Simulation summary

When Ag at the Σ13 (431)[-111] symmetric tilt grain boundary in bcc Mo (one solute atom per 1.01 nm²) is calculated with r²SCAN (remark: not checked against measurements), the surface binding energy of the solute relative to a substitutional site in bulk Mo, negative for binding, at the most stable site on either fracture surface is -2.31 eV.
When the gas-phase dissociative electron attachment e⁻ + InMe(OH)2 → In(OH)2⁻ + CH3 is calculated with B2GP-PLYP-D3(BJ)//ωB97X-D3(BJ) (remark: not checked against measurements), the thermochemical threshold at 0 K is 0.18 eV.
We ran r2SCAN on r2SCAN+rVV10 geometries on 2H-MoSe₂ (P63/mmc) with a substitutional As_Se density of 6.7×10²⁰ cm⁻³ (2.08% of the Se sublattice) (neutral dopants periodically arranged in the layered bulk, cell fixed to the undoped r2SCAN+rVV10 one, spin-orbit interaction omitted) (remark: the same calculation in HSE06 missed its lab check) and found that its computed Δ(E_C − E_V) of the pristine host with the same density p of jellium-compensated holes is 0.009 eV.
We ran r2SCAN+rVV10//rev-vdW-DF2 on SiClCH3 adsorbed on Si-terminated ZrSi2(021) (axes c < a < b) (remark: the same calculation in rev-vdW-DF2 missed its lab check) and found that its formation energy referenced to gas-phase CH₄, SiH₄, HCl and H₂ is -1.61 eV.
We ran CCSD(T)//ωB97X-D3(BJ) on the gas-phase dissociative ionization e⁻ + C6H5Br → C6H4Br (SMILES Brc1[c]cccc1) + H⁺ + 2 e⁻ (parent molecule: bromobenzene) and found that its thermochemical threshold at 0 K is 18.46 eV.
When Mn (single atom) / free-standing 1L h-BN with one V_B is calculated with HSE06+rVV10 on r2SCAN+rVV10 geometries (remark: the same calculation in r2SCAN+rVV10 missed its lab check), the E_bind at the most favourable binding site, free-atom reference, positive when bound is 7.72 eV, the energy at the penetration transition state, referenced to the free atom is -7.10 eV, the ΔE at the most stable site, relative to an adatom on the defect-free sheet is -7.54 eV and the energy difference between the penetration transition state and an adatom on the pristine sheet, positive if the transition state is higher is -6.92 eV.
When a surface O atom (bonded to H and Si, and to B of the adsorbate; donating an H bond to O; level with the adsorbate-free surface's top heavy atom) beside intact adsorbed BCl3 on α-quartz SiO2(0001) with 9.7 geminal silanols per nm² (coverage 0.70 per nm²) is calculated with PBEsol ΔSCF on r2SCAN+rVV10 geometries (remark: its lab check passed, but had no case like this), the O 1s BE (vs. E_vac of the adsorbate-free surface, one-point calibration to experiment) is 539.67 eV and the O 1s chemical shift referenced to the substrate's own O 1s line is 1.69 eV.
When gaseous ZnS⁻ (doublet, anion of: zinc monosulfide) is calculated with ωB97X-D3(BJ), the Hirshfeld charge on Zn is -0.17 e, the Hirshfeld charge on S is -0.83 e, the Hirshfeld N_α − N_β for the Zn atom is 0.74 and the Hirshfeld N_α − N_β for the S atom is 0.26.
We ran r2SCAN-D4/SMD//B3LYP-D4 on H₃O⁺-assisted cleavage of the Y–O bond by HF in water for the YF₂(H₂O)-OY(OH)₂(H₂O) cluster model of Y₂O₃ (3 additional explicit water molecules, 1 M preassociated etchant, incoming ligand binds to the metal first) (remark: this method missed its lab check; the metal has fewer neighbors than in many solids, so may react far more easily than its film; the metal may hold too few waters; ωB97M-V's barriers on metals are below measured ones; forms with a further bridge, which can be much lower, were left out) and found that its Gibbs free energy barrier at 25 °C (largest rise from the reactants or any preceding minimum) is 34.4 kJ/mol and its log10 k (Eyring, per bond, k in s⁻¹, 25 °C, 1 M preassociated etchant) is 6.8.
We ran r2SCAN+rVV10 on a free-standing HfO₂ slab (parent phase: monoclinic P21/c, orientation: (111), cation layers: 5) (after replacement of 2 O with 2 NH per 49 Å² on each of the two surfaces) (remark: not checked against measurements) and found that its d_1,2 (cation layers numbered from the surface, mean of both surfaces) is 2.767 Å and its d_2,3 (cation layers numbered from the surface, mean of both surfaces) is 2.813 Å.
We ran RPBE on the aluminum adatom on the aluminum-terminated (0001) face of Zr₄Al₃ (P6/mmm) (unreconstructed surface, lowest-energy termination) (remark: not checked against measurements; may include the magnetism of the slab's underside; uses lower magnetic states in which it wasn't relaxed) and found that its effective formation energy (stoichiometric bulk reference, 300 °C) is 1.37 eV.
When the reaction Rh(cyclo[CH2CHCHCHCHCH])(EtCp)* → Rh(EtCp)* + cyclo[CH2CHCHCHCHCH]* on Rh(111) is calculated with rev-vdW-DF2 (remark: an earlier saddle may be higher), the Rh-C bond length in the transition state (breaking bond) is 3.05 Å, the abs(ν_imag) at the TS, rigid slab is 58 1/cm, the q_Bader(ads) at the TS is -0.17 e and the ΔZPE‡ (forward) is 0.01 eV.
We ran r2SCAN+rVV10//rev-vdW-DF2 on SiBr3I adsorbed on Si-terminated NbSi2(10-12) (remark: the same calculation in rev-vdW-DF2 missed its lab check on binding energies) and found that its Gibbs adsorption energy within the harmonic approximation at 200 °C and 10 Pa is 0.67 eV, its Gibbs adsorption energy within the harmonic approximation at 300 °C and 10 Pa is 0.93 eV and its Gibbs adsorption energy within the harmonic approximation at 400 °C and 10 Pa is 1.19 eV.
We ran r2SCAN on r2SCAN+rVV10 geometries on a Br atom (bonded to B; accepting 2 H bonds from O; one of 3 alike) of intact adsorbed BBr3 on hydroxylated α-Al2O3(0001), with 15.3 bridging OH per nm² (coverage 0.73 per nm²) (remark: a bond of the surface opens) and found that its initial-state Bader charge of Br (no core hole) is -0.58 e, its final-state Bader charge of Br, including the core-hole charge is 0.09 e, its Bader electrons gained by the adsorbate upon core-hole creation (overestimates the charge transfer) is 0.14 and its full span of initial-state Br 3d5/2 XPS shifts within the set of like atoms (highest − lowest) is 0.20 eV.
We ran r2SCAN+rVV10 on the etch step (*Si)2(*SiH)SiF + HF(g) + H2O(g) → (*Si)2SiF2 + *SiH2 + H2O(g) (HF breaking the Si-Si dimer bond, with H2O as the proton's relay) on Si(100)-(2×1), with one H on each dimer atom (1.18 nm² cell) and found that its Si-F separation at the saddle point (bond formed in the reaction) is 1.67 Å, its O-H separation at the saddle point (bond formed in the reaction) is 1.01 Å, its Si-H separation at the saddle point (bond formed in the reaction) is 2.09 Å, its F-H separation at the saddle point (bond broken in the reaction) is 1.52 Å, its O-H separation at the saddle point (bond broken in the reaction) is 1.05 Å and its Si–Si distance at the saddle point, bond broken by the reaction is 3.28 Å.
We ran harmonic transition-state theory on r2SCAN+rVV10//rev-vdW-DF2 on the surface reaction Ti(CH₃)Cl₃* + H* → TiCl₃* + CH₄* on the Si-terminated (111) surface of C54 TiSi₂ (remark: the same calculation in rev-vdW-DF2 missed its lab check on barriers) and found that its log10 of the forward rate constant in s⁻¹ at 200 °C, per site at unit coverages is 4.3, its log10 of the forward rate constant in s⁻¹ at 300 °C, per site at unit coverages is 5.8, its log10 of the forward rate constant in s⁻¹ at 400 °C, per site at unit coverages is 7.0 and its log10 of the backward rate constant in site⁻¹ s⁻¹ at 300 °C and unit coverages is -1.0.